DFT results

- antiperovskite CNi₃Zn, same cell size and shape as MgCNi₃: GGA-PBEsol lowest optical phonon at the zone centre (negative if imaginary) 140.3 cm⁻¹
- Cd₈Se₅Te₃ (P3m1), (0001) biaxial strain, ε = -1%: PET-OMat-S (machine-learned potential) energy relative to the unstrained cell 1.452 meV/atom, mean in-plane stress, positive in tension -0.718 GPa